Computed values

Si3GeAs4O2 (P1); MACE-MPA-0 (machine-learned potential); polycrystalline shear modulus in the Voigt-Reuss-Hill approximation 24.63 GPa; modulus of elasticity (Hill average) 58.90 GPa; highest Γ-point phonon frequency of the simulation cell 785.3 cm⁻¹; energy relative to the composition-weighted average of Si2As2O and Ge2As2O in their Cmc21 forms 2.890 meV per atom; VRH Poisson's ratio 0.196; polycrystalline longitudinal sound velocity 4.158 km/s
ZrSiC2 (P63mc); PET-MAD-S 1.6 (machine-learned potential); polycrystalline shear modulus in the Voigt-Reuss-Hill approximation 68.46 GPa; modulus of elasticity (Hill average) 179.3 GPa; elastic stiffness c11 270.9 GPa; elastic stiffness c12 80.90 GPa; elastic stiffness c13 93.04 GPa; elastic stiffness c33 347.9 GPa
TaWMoAsP2 (Cm); SevenNet-l3i5 (machine-learned potential); polycrystalline shear modulus in the Voigt-Reuss-Hill approximation 72.86 GPa; modulus of elasticity (Hill average) 192.9 GPa; highest Γ-point phonon frequency of the simulation cell 396.1 cm⁻¹; energy relative to the composition-weighted average of TaWMoP3 and TaWMoAs3 in their Amm2 forms 25.73 meV per atom; VRH Poisson's ratio 0.324; polycrystalline longitudinal sound velocity 5.159 km/s
Ga3AlN4 (Pm); GGA-PBE; polycrystalline shear modulus in the Voigt-Reuss-Hill approximation 107.7 GPa; modulus of elasticity (Hill average) 268.8 GPa; VRH Poisson's ratio 0.248; HV (empirical estimate) 16.26 GPa; polycrystalline longitudinal sound velocity 7.800 km/s; vt (polycrystal) 4.514 km/s
CdHg4Te5 (R3m); PET-MAD-S 1.6+D3(BJ) (machine-learned potential); polycrystalline shear modulus in the Voigt-Reuss-Hill approximation 9.23 GPa; modulus of elasticity (Hill average) 25.75 GPa; elastic stiffness c11 58.67 GPa; elastic stiffness c12 33.98 GPa; elastic stiffness c13 29.83 GPa; elastic stiffness c33 62.67 GPa; vs experiment: Hg0.8Cd0.2Te (alloy, F-43m): Young's modulus 48.1 GPa (single crystal, (111) face, Bridgman-grown)
MnCoPtNi (Pmm2); SevenNet-0 (machine-learned potential); polycrystalline shear modulus in the Voigt-Reuss-Hill approximation 62.35 GPa; modulus of elasticity (Hill average) 164.0 GPa; VRH Poisson's ratio 0.315; polycrystalline longitudinal sound velocity 4.308 km/s; vt (polycrystal) 2.237 km/s; Debye temperature from elastic wave velocities 323.3 K
TiSnAs2Te2 (Imm2); PET-OMAD-S (machine-learned potential); polycrystalline shear modulus in the Voigt-Reuss-Hill approximation 14.51 GPa; modulus of elasticity (Hill average) 40.24 GPa
Hf2Ti4C3N3 (Cm); PET-OMat-S (machine-learned potential); polycrystalline shear modulus in the Voigt-Reuss-Hill approximation 172.3 GPa; modulus of elasticity (Hill average) 420.1 GPa; VRH Poisson's ratio 0.219
FeNiTe2 (P-3m1); PET-OMat-S (machine-learned potential); polycrystalline shear modulus in the Voigt-Reuss-Hill approximation 44.13 GPa; modulus of elasticity (Hill average) 117.7 GPa; elastic stiffness c11 181.8 GPa; elastic stiffness c12 83.20 GPa; elastic stiffness c13 87.05 GPa; elastic stiffness c33 180.9 GPa
Ga3Al3As3Bi2Sb (Cm); PET-OMat-S (machine-learned potential); polycrystalline shear modulus in the Voigt-Reuss-Hill approximation 28.89 GPa; modulus of elasticity (Hill average) 72.38 GPa; VRH Poisson's ratio 0.253; polycrystalline longitudinal sound velocity 4.072 km/s; vt (polycrystal) 2.343 km/s; Debye temperature from elastic wave velocities 255.9 K
Pb8SeS3Te4 (R-3m); MACE-MPA-0 (machine-learned potential); polycrystalline shear modulus in the Voigt-Reuss-Hill approximation 21.57 GPa; modulus of elasticity (Hill average) 55.18 GPa; elastic stiffness c11 68.71 GPa; elastic stiffness c12 23.82 GPa; elastic stiffness c13 32.34 GPa; elastic stiffness c33 60.32 GPa
Sn2Ge2Te3Se (Cm); PET-OMat-S (machine-learned potential); polycrystalline shear modulus in the Voigt-Reuss-Hill approximation 16.33 GPa; modulus of elasticity (Hill average) 41.07 GPa; highest Γ-point phonon frequency of the simulation cell 168.2 cm⁻¹; energy relative to the composition-weighted average of SnGeTe2 and SnGeSe2 in their Pm forms 3.015 meV per atom; VRH Poisson's ratio 0.258; polycrystalline longitudinal sound velocity 2.943 km/s